## HfZr₃O₈ (P-42m), +2% biaxial strain in (001), no Poisson relaxation
PBEsol results
energy relative to the unstrained cell: 15.31 meV/atom
mean in-plane stress, positive in tension: 11.16 GPa

## Li₂IrReO₆ (R3), -1% biaxial strain parallel to (0001)
SevenNet-0 (machine-learned potential) results
energy relative to the unstrained cell: 1.134 meV/atom
mean in-plane stress, positive in tension: -1.814 GPa

## B2 NiAl (Pm-3m), -2.4% uniaxial strain along [001]
PET-OMat-S (machine-learned potential) results
energy relative to the unstrained cell: 2.209 meV/atom
uniaxial stress, positive in tension: -2.588 GPa

## α-ZrSi, -0.8% biaxial strain parallel to (001)
PET-MAD-S 1.6 (machine-learned potential) results
energy relative to the unstrained cell: 2.046 meV/atom
mean in-plane stress, positive in tension: -2.353 GPa

## Ag6Cr2O8BrCl (P4mm), -2% uniaxial strain along [100]
PET-MAD-S 1.6+D3(BJ) (machine-learned potential) results
energy relative to the unstrained cell: 1.117 meV/atom
uniaxial stress, positive in tension: -1.137 GPa

## Zr2TiGeO8 (Cm), -2.4% biaxial strain in the (010) plane
SevenNet-0 (machine-learned potential) results
energy relative to the unstrained cell: 14.53 meV/atom
mean in-plane stress, positive in tension: -7.391 GPa

## Ag2S (Cmcm), +1.2% biaxial strain in the (100) plane
PBE results
energy relative to the unstrained cell: 0.814 meV/atom
mean in-plane stress, positive in tension: 0.437 GPa

## ReNCl₄ (I4), +2.4% [001] uniaxial strain
rev-vdW-DF2 results
energy relative to the unstrained cell: 2.147 meV/atom
uniaxial stress, positive in tension: 1.257 GPa

## In3AlSb3As (Pm), +1.2% uniaxial strain along [010]
MACE-MPA-0 (machine-learned potential) results
energy relative to the unstrained cell: 0.739 meV/atom
uniaxial stress, positive in tension: 0.604 GPa

## In₂CS (P3m1), +2% biaxial strain in (0001), no Poisson relaxation
MACE-MPA-0 (machine-learned potential) results
energy relative to the unstrained cell: 6.064 meV/atom
mean in-plane stress, positive in tension: 2.188 GPa

## InGa₃N₄ (Cm), +1.5% biaxial strain parallel to (100)
LDA results
energy relative to the unstrained cell: 5.848 meV/atom
mean in-plane stress, positive in tension: 5.442 GPa

## HfZrN (Cmmm), -2.4% biaxial strain in the (100) plane
PBE results
remark: doubtful
energy relative to the unstrained cell: 24.84 meV/atom